Simulation summary

Within HSE06-D3(BJ)//r2SCAN+rVV10, the ligand transfer F* + AlCl(CH3)2 → CH3* + AlFCl(CH3), which hands CH3 to a top Zr atom (originally bonded to 6 F) on β-ZrF4 (100) surface (1.54 nm² slab cell) (remark: not checked against measurements) is found to have a binding energy of the reactant on the surface before reaction (negative if bound) of -1.74 eV, a reaction energy ΔE = E(separated products) − E(separated reactants) of 0.39 eV, a reaction energy from the separated reactants to the adsorbed products, before desorption of -1.42 eV and a desorption energy of the product molecule of 1.81 eV.
Within rev-vdW-DF2//r2SCAN+rVV10, the reaction GeH2(g) + H* → GeH3* (insertion in a surface bond) at a surface Si atom that is rebonded to a step on H-covered Si(001)-2×1 with rebonded SB steps (in-plane supercell area 4.73 nm²) (remark: not checked against measurements) is found to have a pre-reaction adsorption energy, negative when bound of -0.97 eV and a reaction energy relative to the separated reactants of -1.99 eV.
Within ωB97M-V//r2SCAN+rVV10, the etch step (*Ge)2(*SiH)GeH + HF(g) → (*Ge)2GeHF + *SiH2 (HF breaking the Ge-Si dimer bond) on H-terminated Si0.5Ge0.5(100)-(2×1) surface with one H per dimer atom (1.22 nm² slab cell) (remark: not checked against measurements; one random arrangement of the alloy) is found to have a binding energy of the reactant on the surface before reaction (negative if bound) of -0.15 eV and a reaction energy from the separated reactants to the product of -0.51 eV.
Within HSE06-D3(BJ)//r2SCAN+rVV10 with a ωB97M-V cluster correction, the etch step (*O)SiF3 + MeOH(g) → *OH + SiF3(OCH3)(g) (MeOH breaking the last Si-O back bond; once the site has reacted with 1 HF) on α-quartz SiO2(0001) with 9.7 geminal silanols per nm² (1.44 nm² cell) (remark: not checked against measurements) is found to have an initial-state adsorption energy Ead (negative for binding) of -0.66 eV, a reaction energy ΔEr (free reactants → free products) of 0.34 eV and a reaction energy from separated reactants to adsorbed products of -0.01 eV.